Simulation summary

The Sn_Hf-Nb_Hf associate in monoclinic hafnium oxide (charge -2, spin 1/2, about C1 symmetry, nucleus: Hf with 7 O at 2.05 to 2.23 Å, 3.39 Å from the atom with the most spin) was studied in DFT-HSE06 (remark: hardly checked against measurements for such a metal; the isotropic part lacks core polarization), where its smallest-magnitude principal value of the ¹⁷⁷Hf hyperfine tensor equals 14.9 MHz, its principal component of A(¹⁷⁷Hf) with the second-largest magnitude equals 15.5 MHz and its largest-magnitude principal value of the ¹⁷⁷Hf hyperfine tensor equals 16.2 MHz. The N_O-F_O associate in HZO (HfZrO4) in Pc (polar orthorhombic phase, Hf and Zr in alternate (001) planes, charge +1, spin 1/2, on the O site with 1 Hf and 2 Zr at a mean 2.11 Å and the O site with 2 Hf and 1 Zr at a mean 2.11 Å, about C1 symmetry, nucleus: Hf with 5 O at 2.04 to 2.20 Å, 1 N at 2.17 Å and 1 F at 2.31 Å, 2.17 Å from the atom with the most spin) was studied in DFT-HSE06 (remark: this charge is never the stable one; the isotropic part lacks core polarization), where its smallest-magnitude principal value of the ¹⁷⁷Hf hyperfine tensor equals -16.2 MHz, its principal component of A(¹⁷⁷Hf) with the second-largest magnitude equals -17.2 MHz and its largest-magnitude principal value of the ¹⁷⁷Hf hyperfine tensor equals -18.9 MHz.